Within r²SCAN+rVV10, Ca3Au2Bi2 in Cmmm is found to have an electronic density of states at the Fermi level N(EF) of 0.30 per eV per atom.

Within r2SCAN, Ca2PtSi3 in P6/mmm is found to have an electronic density of states at the Fermi level N(EF) of 0.25 per eV per atom.

Within r2SCAN, ordered Hf0.5Zr2.5C2 in #12 is found to have an electronic density of states at the Fermi level N(EF) of 0.41 per eV per atom.

CaYNi2Al4 in #38 was studied in r2SCAN, where its electronic density of states at the Fermi level N(EF) equals 0.50 per eV per atom.

Within r2SCAN, Zr5Au3B in P63/mcm is found to have an electronic density of states at the Fermi level N(EF) of 0.81 per eV per atom.

LaYSc2Se4 in #10 was studied in r2SCAN, where its electronic density of states at the Fermi level N(EF) equals 0.59 per eV per atom.

Within r2SCAN, NiRuGe4 in #140 is found to have an electronic density of states at the Fermi level N(EF) of 0.37 per eV per atom.

Within r2SCAN, Sr2PdZn6 in P-3m1 is found to have an electronic density of states at the Fermi level N(EF) of 0.42 per eV per atom.

Mg5Pd4Ag in #123 was studied in r2SCAN, where its electronic density of states at the Fermi level N(EF) equals 0.34 per eV per atom.

B2 CoAl in Pm-3m was studied in r2SCAN, where its electronic density of states at the Fermi level N(EF) equals 0.18 per eV per atom.

Within r2SCAN, Ce3Rh2Si2 in #57 is found to have an electronic density of states at the Fermi level N(EF) of 1.03 per eV per atom.

Pd9Cu2Sb in #123 was studied in r2SCAN, where its electronic density of states at the Fermi level N(EF) equals 0.78 per eV per atom.

FeCo5Ga4 in #123 was studied in r2SCAN, where its electronic density of states at the Fermi level N(EF) equals 0.26 per eV per atom.

CoNi3Al4 in #123 was studied in r2SCAN, where its electronic density of states at the Fermi level N(EF) equals 0.39 per eV per atom.

UAl3 in #221 was studied in r2SCAN, where its electronic density of states at the Fermi level N(EF) equals 0.50 per eV per atom.

Mg6CrVO8 in P4/mmm was studied in r²SCAN+U, where its electronic density of states at the Fermi level N(EF) equals 0.066 per eV per atom.

Sc5O5N in #12 was studied in r2SCAN, where its electronic density of states at the Fermi level N(EF) equals 0.25 per eV per atom.

Sc4MgIr5 in #123 was studied in r2SCAN, where its electronic density of states at the Fermi level N(EF) equals 0.22 per eV per atom.

Fe7CoN2 in #225 was studied in r2SCAN, where its electronic density of states at the Fermi level N(EF) equals 0.69 per eV per atom.

Within r²SCAN+U+rVV10, V3Br8 in R-3m is found to have an electronic density of states at the Fermi level N(EF) of 0.58 per eV per atom.

Within r2SCAN, Zr4BN in #74 is found to have an electronic density of states at the Fermi level N(EF) of 0.34 per eV per atom.

La6SiAs2S3 in #12 was studied in r²SCAN+rVV10, where its electronic density of states at the Fermi level N(EF) equals 0.32 per eV per atom.

Within r2SCAN, Sr2Pd4GaAs3 in #115 is found to have an electronic density of states at the Fermi level N(EF) of 0.56 per eV per atom.

Within r2SCAN, WRu6Al5 in #65 is found to have an electronic density of states at the Fermi level N(EF) of 0.52 per eV per atom.